With PBE0-D3(BJ)//ωB97X-D3(BJ), we obtain for the gas-phase abstraction ZrF4 + SiCl3 → ZrF3 + SiCl3F (remark: the same calculation in ωB97M-V missed its lab check on activation energies) an activation enthalpy at 298 K relative to the separated reactants on the doublet surface of 26.1 kJ mol⁻¹.
With ωB97M-V//ωB97X-D3(BJ), we obtain for the homogeneous gas-phase protolytic reaction between WF<sub>5</sub>I and HI producing WF<sub>4</sub>I<sub>2</sub> and HF (remark: this method missed its lab check on activation energies; part of the path wasn't followed, so the barrier may be higher) an activation enthalpy at 298 K relative to the separated reactants on the singlet surface of 106.2 kJ mol⁻¹.
With ωB97M-V//ωB97X-D3(BJ), we obtain for the gas-phase abstraction Rh(MeCp)(chd) + NH2 → Rh(cyclo[C(CH2)CHCHCHCH])(chd) + NH3 (chd: 1,3-cyclohexadiene) (remark: this method missed its lab check on activation energies) an activation enthalpy at 298 K relative to the separated reactants on the doublet surface of 24.4 kJ mol⁻¹.
With PW6B95-D3(BJ)//ωB97X-D3(BJ) (ωB97X-V for some structures), we obtain for the homogeneous gas reaction in which WO(CH<sub>3</sub>)F<sub>3</sub> and Al(CH<sub>3</sub>)<sub>3</sub> swap ligands to yield WO(CH<sub>3</sub>)<sub>2</sub>F<sub>2</sub> and Al(CH<sub>3</sub>)<sub>2</sub>F (remark: not checked against measurements; the saddle lies below the separated products) an activation enthalpy at 298 K relative to the separated reactants on the singlet surface of -56.9 kJ mol⁻¹.
Calculations on the homogeneous gas-phase protolytic reaction between SiH<sub>2</sub>ClNH<sub>2</sub> and NH<sub>3</sub> producing SiH<sub>2</sub>(NH<sub>2</sub>)<sub>2</sub> and HCl with CCSD(T)//ωB97X-D3(BJ) (remark: the same calculation in ωB97M-V missed its lab check on activation energies; the saddle lies below the separated products) yield an activation enthalpy at 298 K relative to the separated reactants on the singlet surface of 38.9 kJ mol⁻¹.
With PBE0-D3(BJ)//ωB97X-D3(BJ), we obtain for the homogeneous gas-phase protolytic reaction between In(CH<sub>3</sub>)<sub>2</sub>F and HF producing In(CH<sub>3</sub>)F<sub>2</sub> and CH<sub>4</sub> (remark: the same calculation in ωB97M-V missed its lab check on activation energies) an activation enthalpy at 298 K relative to the separated reactants on the singlet surface of 24.0 kJ mol⁻¹.
Calculations on the gas-phase ligand exchange Ti(N(CH3)2)4 + Al(CH3)2Cl → Ti(N(CH3)2)3Cl + Al(N(CH3)2)(CH3)2 with ωB97M-V//ωB97X-D3(BJ) (remark: not checked against measurements; the saddle lies below the separated products; a lower saddle may exist) yield an activation enthalpy at 298 K relative to the separated reactants on the singlet surface of -77.0 kJ mol⁻¹.
With r2SCAN-D4//ωB97X-D3(BJ), we obtain for the gas-phase protolysis Cu(dmap)2 + N2H4 → Cu(NH2NH)(dmap) + Hdmap (Hdmap: 1-dimethylamino-2-propanol, dmap: 1-dimethylamino-2-propoxide) (remark: the same calculation in ωB97M-V missed its lab check on activation energies; the saddle lies below the separated products) an activation enthalpy at 298 K relative to the separated reactants on the doublet surface of 20.1 kJ mol⁻¹.
With CCSD(T)//ωB97X-D3(BJ), we obtain for the homogeneous gas reaction in which SiF<sub>4</sub> and AlI<sub>3</sub> swap ligands to yield SiF<sub>3</sub>I and AlFI<sub>2</sub> (remark: not checked against measurements; the saddle lies below the separated products; its basis overbinds saddles with such heavy atoms, so the barrier is probably too low) an activation enthalpy at 298 K relative to the separated reactants on the singlet surface of 52.0 kJ mol⁻¹.
With r2SCAN-D4//ωB97X-D3(BJ), we obtain for the gas-phase protolysis ScCp3 + CH3OH → Sc(CH3O)Cp2 + CpH (remark: the same calculation in ωB97M-V missed its lab check on activation energies) an activation enthalpy at 298 K relative to the separated reactants on the singlet surface of -44.1 kJ mol⁻¹.
Calculations on the vapor-phase oxidative addition (OA) step RhCl3 + CH3CH2I → Rh(C2H5)Cl3I with PW6B95-D3(BJ)//ωB97X-D3(BJ) (remark: the same calculation in ωB97M-V missed its lab check on activation energies; a ground state's spin is unsure; backside and radical paths weren't searched) yield an activation enthalpy at 298 K relative to the separated reactants on the singlet surface of 15.7 kJ mol⁻¹.
Calculations on the homogeneous gas-phase protolytic reaction between SiBr<sub>4</sub> and CH<sub>3</sub>C(O)OH producing SiBr<sub>3</sub>OC(CH<sub>3</sub>)(O) and HBr with r2SCAN-D4//ωB97X-D3(BJ) (remark: the same calculation in ωB97M-V missed its lab check on activation energies; part of the path wasn't followed, so the barrier may be higher) yield an activation enthalpy at 298 K relative to the separated reactants on the singlet surface of 42.9 kJ mol⁻¹.
Calculations on the gas-phase reaction Mo(N(CH3)2)4 + C6H5OH → Mo(OC6H5)(N(CH3)2)3 + HN(CH3)2 (second reactant: a molecular model of a phenolic hydroxyl; surface modeled: an oxidised carbon mask, or a resist) with r2SCAN-D4//ωB97X-D3(BJ) (remark: not checked against measurements) yield an activation enthalpy at 298 K relative to the separated reactants on the singlet surface of -23.0 kJ mol⁻¹.
Calculations on the gas-phase protolysis Ir(EtCp)(CO)2 + HCOOH → Ir(HCOO)(CO)2 + EtCpH (EtCpH: 1-ethylcyclopentadiene) with PW6B95-D3(BJ)//ωB97X-D3(BJ) (remark: the same calculation in ωB97M-V missed its lab check on activation energies; part of the path wasn't followed, so the barrier may be higher) yield an activation enthalpy at 298 K relative to the separated reactants on the singlet surface of 97.1 kJ mol⁻¹.
With ωB97M-V//ωB97X-D3(BJ), we obtain for the gas-phase ligand exchange W((CH3)3CN)2(N(CH3)2)2 + SiH2Cl2 → W((CH3)3CN)2(N(CH3)2)Cl + SiH2ClN(CH3)2 (remark: not checked against measurements) an activation enthalpy at 298 K relative to the separated reactants on the singlet surface of 0.6 kJ mol⁻¹.
With PBE0-D3(BJ)//ωB97X-D3(BJ), we obtain for the gas-phase ligand transfer Hf(N(CH<sub>3</sub>)<sub>2</sub>)4 + Si<sub>2</sub>H<sub>6</sub> -> HfH(N(CH<sub>3</sub>)<sub>2</sub>)3 + CH<sub>3</sub>N(CH<sub>3</sub>)SiH<sub>2</sub>SiH<sub>3</sub> (remark: not checked against measurements; the saddle lies below the separated products) an activation enthalpy at 298 K relative to the separated reactants on the singlet surface of 10.6 kJ mol⁻¹.
Calculations on the homogeneous gas-phase protolytic reaction between In(CH<sub>3</sub>)Cl<sub>2</sub> and HCl producing InCl<sub>3</sub> and CH<sub>4</sub> with r2SCAN-D4//ωB97X-D3(BJ) (remark: the same calculation in ωB97M-V missed its lab check on activation energies) yield an activation enthalpy at 298 K relative to the separated reactants on the singlet surface of 35.8 kJ mol⁻¹.
Calculations on the gas-phase abstraction Nb(CH3)3Cl2 + H → Nb(CH2)(CH3)2Cl2 + H2 with ωB97M-V//ωB97X-D3(BJ) (remark: this method missed its lab check on activation energies) yield an activation enthalpy at 298 K relative to the separated reactants on the doublet surface of 25.6 kJ mol⁻¹.
Calculations on the gas-phase conversion of Ti(CH<sub>3</sub>)Cl<sub>3</sub> to Ti(SiCl<sub>3</sub>)(CH<sub>3</sub>)Cl<sub>2</sub> via silylation by SiHCl<sub>3</sub> with release of HCl with ωB97M-V//ωB97X-D3(BJ) (remark: not checked against measurements) yield an activation enthalpy at 298 K relative to the separated reactants on the singlet surface of 196.8 kJ mol⁻¹.
Calculations on the gas-phase oxidative addition of HF to Rh(acac) to give RhH(acac)F (acac: acetylacetonate) with ωB97M-V//ωB97X-D3(BJ) (remark: this method missed its lab check on activation energies; a ground state's spin is unsure) yield an activation enthalpy at 298 K relative to the separated reactants on the singlet surface of 3.3 kJ mol⁻¹.
With PBE0-D3(BJ)//ωB97X-D3(BJ), we obtain for the gas-phase ligand exchange SiBr4 + SiCl4 → SiBr3Cl + SiBrCl3 (remark: not checked against measurements) an activation enthalpy at 298 K relative to the separated reactants on the singlet surface of 198.2 kJ mol⁻¹.
With PW6B95-D3(BJ)//ωB97X-D3(BJ), we obtain for the addition MoOCl<sub>4</sub>(g) + H<sub>2</sub>S(g) → Mo(OH)(SH)Cl<sub>4</sub>(g) (remark: not checked against measurements) an activation enthalpy at 298 K relative to the separated reactants on the singlet surface of 118.0 kJ mol⁻¹.
Calculations on the vapor-phase oxidative addition (OA) step MoBr<sub>4</sub> + H<sub>2</sub>O → MoH(OH)Br<sub>4</sub> with r2SCAN-D4//ωB97X-D3(BJ) (remark: the same calculation in ωB97M-V missed its lab check on activation energies) yield a ΔH‡(298 K) relative to separated reactants on the triplet surface of 216.3 kJ mol⁻¹.
Calculations on the gas-phase silylation Ni(CH2CHCH2)Cp + SiHCl3 → Ni(SiCl3)Cp + CH3CHCH2 with r2SCAN-D4//ωB97X-D3(BJ) (remark: not checked against measurements; the saddle lies below the separated products; part of the path wasn't followed, so the barrier may be higher) yield an activation enthalpy at 298 K relative to the separated reactants on the singlet surface of 33.7 kJ mol⁻¹.
Calculations on the gas-phase abstraction Ni(Me-amd)2 + CH3 → Ni(CH3NC(CH3)NCH2)(Me-amd) + CH4 (Me-amd: N,N'-dimethylacetamidinate) with PBE0-D3(BJ)//ωB97X-D3(BJ) (remark: the same calculation in ωB97M-V missed its lab check on activation energies) yield an activation enthalpy at 298 K relative to the separated reactants on the doublet surface of 10.2 kJ mol⁻¹.
With PW6B95-D3(BJ)//ωB97X-D3(BJ), we obtain for the gas-phase reaction MoCp2 + C6H5OH → MoH(OC6H5)Cp2 (second reactant: a molecular model of a phenolic hydroxyl; surface modeled: an oxidised carbon mask, or a resist) (remark: not checked against measurements) a ΔH‡(298 K) relative to separated reactants on the triplet surface of 80.0 kJ mol⁻¹.
With CCSD(T)//ωB97X-D3(BJ), we obtain for the gas-phase oxygen transfer IrCl3 + N2O → IrOCl3 + N2 (remark: the same calculation in ωB97M-V missed its lab check on activation energies; strong spin-orbit coupling is left out; a far lower saddle may exist; its basis overbinds saddles with such heavy atoms, so the barrier is probably too low) an activation enthalpy at 298 K relative to the separated reactants on the singlet surface of 61.4 kJ mol⁻¹.
Calculations on the vapor-phase abstraction reaction of Ta(CH<sub>3</sub>O)<sub>5</sub> with hydrogen atoms producing Ta(CH<sub>3</sub>O)<sub>4</sub>(HCHO) and H<sub>2</sub> with ωB97M-V//ωB97X-D3(BJ) (remark: this method missed its lab check on activation energies) yield an activation enthalpy at 298 K relative to the separated reactants on the doublet surface of 20.8 kJ mol⁻¹.
Calculations on the gas-phase silylation SiH2I2 + SiHCl3 → SiHI2SiCl3 + H2 with ωB97M-V//ωB97X-D3(BJ) (remark: not checked against measurements) yield an activation enthalpy at 298 K relative to the separated reactants on the singlet surface of 277.5 kJ mol⁻¹.
Calculations on the gas-phase reaction MoO2(acac)2 + SiH3NHSiH3 → MoO(N(SiH3)2)(acac)2(OH) (second reactant: a molecular model of an imide bridge; surface modeled: silicon nitride; acac: acetylacetonate) with r2SCAN-D4//ωB97X-D3(BJ) (remark: not checked against measurements; part of the path wasn't followed, so the barrier may be higher) yield an activation enthalpy at 298 K relative to the separated reactants on the singlet surface of 96.4 kJ mol⁻¹.
Calculations on the gas-phase ligand exchange SiBr4 + SiH(CH3)3 → SiHBr3 + SiBr(CH3)3 with PBE0-D3(BJ)//ωB97X-D3(BJ) (remark: not checked against measurements) yield an activation enthalpy at 298 K relative to the separated reactants on the singlet surface of 144.1 kJ mol⁻¹.
Calculations on the gas-phase abstraction Ti(CH3)Cl3 + NH2 → Ti(CH2)Cl3 + NH3 with ωB97M-V//ωB97X-D3(BJ) (remark: this method missed its lab check on activation energies) yield an activation enthalpy at 298 K relative to the separated reactants on the doublet surface of 28.8 kJ mol⁻¹.